Calculated properties

Crystal, System, Functional, Remark, ΔEr (each adsorbed species calculated separately) [eV]
cyclo[C(CH2)CHCHCHCH]* → cyclo[C(CH)CHCHCHCH]* + H* on Rh(100), -, rev-vdW-DF2, not checked against measurements, 0.28
reaction Ir(MeCp)(chd)* → Ir(chd)* + (MeCp)* on Ir(100), "chd: 1,3-cyclohexadiene", rev-vdW-DF2, "this method puts whole depositions too far uphill; an adsorbate's ring lies on the surface, and has nearly left its metal", -1.13